First-principles data

Q: What does PBEsol give for trigonal InB3N2P2 in P3m1, trigonal?
A: The V/N is 11.1 Å³/atom.

Task: estimate the PBEsol result for rhombohedral AgCu3Ni2Sn2 in R3m, rhombohedral.
Answer: V/N 14.1 Å³/atom

Q: What does r²SCAN+rVV10 give for GeBiSb3Te7 in P3m1 (-0.75% biaxial strain in the (0001) plane)?
A: The V/N is 32.0 Å³/atom.

Q: What does PET-OMAD-S (machine-learned potential) give for InGa2N3 in Cmc21 (-0.5% uniaxial strain along [100])?
A: The V/N is 12.6 Å³/atom.